First-principles data

A Ga atom (neighbours O at 1.87, 1.87 and 1.87 Å; H at 1.53 Å; nearest metal Zn at 3.02 Å; 1.53 Å from the defect) at an O vacancy holding one H (charge +1; as H on metal; the missing O was bonded to 1 In and 3 Zn; nearest metals Zn at 1.9 Å, Zn at 2.3 Å, In at 2.6 Å, Zn at 2.9 Å and Ga at 3.2 Å) in a-InGaZnO4 model prepared by cooling at 270 K/ps was studied in LAK on r²SCAN geometries (remark: such values missed their lab check; a learned potential made the glass; includes a lasting rearrangement of the glass), where its C_Q(⁷¹Ga) equals -29.0 MHz and its EFG asymmetry parameter η equals 0.16.
Within r²SCAN, a Ga atom (bonded to 5 O at 1.88 to 2.18 Å) in amorphous InGaO_x (In/Ga = 1/5) (defect-free, quenched sample 2) (remark: such values missed their lab check; a learned potential made the glass) is found to have a C_Q(⁷¹Ga) of -8.1 MHz and an EFG asymmetry parameter η of 0.47.
Within r²SCAN, a Ga atom (bonded to 4 O; 2.63 Å from the defect) at an O vacancy holding one H (charge -1; as H on metal; the missing O was bonded to 1 In and 3 Ga; nearest metals Ga at 1.8 Å, Ga at 2.2 Å, In at 2.2 Å, Ga at 2.4 Å and Ga at 3.0 Å) in amorphous In-Ga-Zn oxide (In:Ga:Zn = 1:3:2) (remark: such values missed their lab check; a learned potential made the glass; metals trap two of the electrons, and in HSE06 such forms are almost never as stable as charge +1; includes a lasting rearrangement of the glass) is found to have a C_Q(⁷¹Ga) of 14.5 MHz and an EFG asymmetry parameter η of 0.85.
A Ga atom (bonded to 4 O; 3.14 Å from the defect) at interstitial H (charge +1; as a hydroxyl; nearest metals Ga at 2.4 Å, Ga at 2.4 Å, In at 2.9 Å, In at 3.1 Å and Ga at 3.1 Å) in In-Ga-Zn oxide (amorphous, 2:2:1 metal atomic ratio) was studied in HSE06 on r²SCAN geometries (remark: such values missed their lab check; a learned potential made the glass), where its C_Q(⁷¹Ga) equals 18.7 MHz.
A Ga atom (neighbours O at 1.85, 1.87, 1.94, 1.98 and 1.98 Å; nearest metal Ga at 2.81 Å; 2.54 Å from the defect) at interstitial H (charge +1; as a hydroxyl; nearest metals Ga at 2.3 Å, Ga at 2.5 Å, Zn at 2.7 Å, Ga at 3.3 Å and In at 3.3 Å) in In-Ga-Zn oxide (amorphous, 2:1:2 metal atomic ratio) was studied in r²SCAN (remark: such values missed their lab check; a learned potential made the glass; includes a lasting rearrangement of the glass), where its C_Q(⁷¹Ga) equals -9.5 MHz and its EFG asymmetry parameter η equals 0.74.
Within r²SCAN with semicore states, a Ga atom (bonded to 4 O at 1.83 to 1.89 Å) (the higher in coupling of 2 such) in In-Ga-Zn oxide (amorphous, 3:1:1 metal atomic ratio) (defect-free, quenched sample 1) (remark: such values missed their lab check; a learned potential made the glass) is found to have a C_Q(⁷¹Ga) of 24.4 MHz.
A Ga atom (bonded to 5 O at 1.85 to 2.01 Å) in In-Ga-Zn oxide (amorphous, 1:1:2 metal atomic ratio) (defect-free, quenched sample 1) was studied in LAK on r²SCAN geometries (remark: such values missed their lab check; a learned potential made the glass), where its C_Q(⁷¹Ga) equals -12.0 MHz.
Within HSE06 on r²SCAN geometries, a Ga atom (bonded to 6 O; to 5 O without the defect; 3.49 Å from the defect) at an O vacancy (charge 0; the missing O was bonded to 1 Ga and 2 Zn; nearest metals Ga at 1.4 Å, Zn at 1.6 Å, Zn at 2.2 Å, Ga at 3.1 Å and Ga at 3.5 Å) in amorphous Ga-Zn oxide (Ga:Zn = 1:1) (remark: such values missed their lab check; a learned potential made the glass) is found to have a C_Q(⁷¹Ga) of -18.2 MHz.
A Ga atom (neighbours O at 1.86, 1.87 and 1.88 Å; H at 1.55 Å; nearest metal Ga at 2.81 Å; 1.55 Å from the defect) at an O vacancy holding one H (charge +1; as H on metal; the missing O was bonded to 3 Ga; nearest metals Ga at 2.0 Å, Ga at 2.4 Å, Ga at 2.5 Å, Ga at 3.1 Å and Zn at 3.5 Å) in amorphous GaZnO_x (Ga/Zn = 5/1) was studied in LAK on r²SCAN geometries (remark: such values missed their lab check; a learned potential made the glass; the sign means little, as η is near 1), where its C_Q(⁷¹Ga) equals -27.5 MHz and its EFG asymmetry parameter η equals 0.94.
Within HSE06 on r²SCAN geometries, a Ga atom (bonded to 4 O; 3.76 Å from the defect) at interstitial H (charge +1; as a hydroxyl; nearest metals Ga at 2.4 Å, Ga at 2.6 Å, Ga at 2.6 Å, Ga at 3.1 Å and Ga at 3.4 Å) in Ga2O3 with an amorphous structure (remark: such values missed their lab check; a learned potential made the glass; includes a lasting rearrangement of the glass) is found to have a C_Q(⁷¹Ga) of 38.5 MHz.
A Ga atom (bonded to 4 O at 1.83 to 1.90 Å) (the 2nd highest in coupling of 3 such) in amorphous GaZnO_x (Ga/Zn = 2/1) (defect-free, quenched sample 1) was studied in HSE06 on r²SCAN geometries (remark: such values missed their lab check; a learned potential made the glass; the sign means little, as η is near 1), where its C_Q(⁷¹Ga) equals -11.3 MHz.
A Ga atom (bonded to 4 O; 3.76 Å from the defect) at an O vacancy holding two H (charge 0; as two H on metals; the missing O was bonded to 2 In and 2 Ga; nearest metals Ga at 1.7 Å, Ga at 2.2 Å, In at 2.4 Å, In at 2.4 Å and Zn at 3.6 Å) in In-Ga-Zn oxide (amorphous, 4:2:3 metal atomic ratio) was studied in r²SCAN (remark: such values missed their lab check; a learned potential made the glass), where its C_Q(⁷¹Ga) equals -6.2 MHz and its EFG asymmetry parameter η equals 0.24.
Within r²SCAN, a Ga atom (bonded to 5 O; 3.41 Å from the defect) at an O vacancy (charge 0; the missing O was bonded to 2 In and 2 Ga; nearest metals Ga at 1.5 Å, Ga at 1.7 Å, In at 2.3 Å, In at 2.4 Å and Ga at 3.4 Å) in In-Ga-Zn oxide (amorphous, 4:1:1 metal atomic ratio) (remark: such values missed their lab check; a learned potential made the glass; the structure isn't a minimum in HSE06) is found to have a C_Q(⁷¹Ga) of 24.6 MHz and an EFG asymmetry parameter η of 0.51.
A Ga atom (bonded to 4 O; 3.71 Å from the defect) at an O vacancy (charge +2; the missing O was bonded to 2 In and 2 Zn; nearest metals In at 2.2 Å, Zn at 2.2 Å, Zn at 2.2 Å, In at 2.3 Å and Zn at 3.6 Å) in In-Ga-Zn oxide (amorphous, 5:1:6 metal atomic ratio) was studied in HSE06 on r²SCAN geometries (remark: such values missed their lab check; a learned potential made the glass; includes a lasting rearrangement of the glass), where its C_Q(⁷¹Ga) equals 35.0 MHz.
A Ga atom (bonded to 5 O; 3.18 Å from the defect) at an O vacancy holding two H (charge +2; as one H on metal and a hydroxyl; the missing O was bonded to 3 Ga; nearest metals Ga at 1.8 Å, Ga at 2.4 Å, Ga at 2.8 Å, Ga at 2.9 Å and Ga at 3.1 Å) in In-Ga-Zn oxide (amorphous, 1:4:1 metal atomic ratio) was studied in LAK on r²SCAN geometries (remark: such values missed their lab check; a learned potential made the glass; the sign means little, as η is near 1), where its C_Q(⁷¹Ga) equals -6.0 MHz.
A Ga atom (bonded to 4 O at 1.86 to 1.90 Å) in In-Ga-Zn oxide (amorphous, 3:1:2 metal atomic ratio) (defect-free, quenched sample 5) was studied in r²SCAN (remark: such values missed their lab check; a learned potential made the glass), where its C_Q(⁷¹Ga) equals 20.8 MHz and its EFG asymmetry parameter η equals 0.31.
A Ga atom (bonded to 4 O; 2.48 Å from the defect) at interstitial H (charge +1; as a hydroxyl; nearest metals Ga at 2.5 Å, Zn at 2.6 Å, In at 2.7 Å, Zn at 2.8 Å and In at 3.0 Å) in In-Ga-Zn oxide (amorphous, 2:1:1 metal atomic ratio) was studied in r²SCAN (remark: such values missed their lab check; a learned potential made the glass; includes a lasting rearrangement of the glass), where its C_Q(⁷¹Ga) equals 16.9 MHz and its EFG asymmetry parameter η equals 0.28.
A Ga atom (bonded to 4 O; 3.82 Å from the defect) at interstitial H (charge -1; as a hydroxyl; nearest metals Zn at 2.3 Å, In at 2.5 Å, Ga at 2.6 Å, In at 2.8 Å and In at 3.4 Å) in In-Ga-Zn oxide (amorphous, 3:2:1 metal atomic ratio) was studied in LAK on r²SCAN geometries (remark: such values missed their lab check; a learned potential made the glass; it may ionize in a larger cell; metals trap two of the electrons, and in HSE06 such forms are almost never as stable as charge +1), where its C_Q(⁷¹Ga) equals 29.3 MHz.
Within HSE06 on r²SCAN geometries, a Ga atom (bonded to 4 O; 2.95 Å from the defect) at interstitial H (charge +1; as a hydroxyl; nearest metals In at 2.7 Å, In at 2.8 Å, In at 2.8 Å, Ga at 3.0 Å and In at 3.2 Å) in amorphous InGaO_x (In/Ga = 3/1) (remark: such values missed their lab check; a learned potential made the glass; includes a lasting rearrangement of the glass) is found to have a C_Q(⁷¹Ga) of 18.3 MHz.
Within LAK on r²SCAN geometries, a Ga atom (bonded to 4 O; to 5 O without the defect; 3.65 Å from the defect) at interstitial H (charge -1; as a hydroxyl; nearest metals Ga at 2.4 Å, In at 2.5 Å, Ga at 2.8 Å, Ga at 2.9 Å and In at 3.0 Å) in In-Ga-Zn oxide (amorphous, 1:2:1 metal atomic ratio) (remark: such values missed their lab check; a learned potential made the glass; it may ionize in a larger cell; metals trap two of the electrons, and in HSE06 such forms are almost never as stable as charge +1; includes a lasting rearrangement of the glass) is found to have a C_Q(⁷¹Ga) of -20.1 MHz.
Within LAK on r²SCAN geometries, a Ga atom (bonded to 4 O; 3.69 Å from the defect) at an O vacancy holding one H (charge +1; as H on metal; the missing O was bonded to 1 Ga and 2 Zn; nearest metals Ga at 1.8 Å, Zn at 1.9 Å, Zn at 2.3 Å, Zn at 2.6 Å and Ga at 3.3 Å) in In-Ga-Zn oxide (amorphous, 1:3:6 metal atomic ratio) (remark: such values missed their lab check; a learned potential made the glass) is found to have a C_Q(⁷¹Ga) of -7.4 MHz.
A Ga atom (bonded to 4 O at 1.82 to 1.89 Å) in In-Ga-Zn oxide (amorphous, 5:1:3 metal atomic ratio) (defect-free, quenched sample 3) was studied in r²SCAN with semicore states (remark: such values missed their lab check; a learned potential made the glass), where its C_Q(⁷¹Ga) equals 14.9 MHz.
Within HSE06 on r²SCAN geometries, a Ga atom (bonded to 4 O at 1.83 to 1.88 Å) in amorphous InGaO_x (In/Ga = 1/1) (defect-free, quenched sample 2) (remark: such values missed their lab check; a learned potential made the glass) is found to have a C_Q(⁷¹Ga) of 14.8 MHz.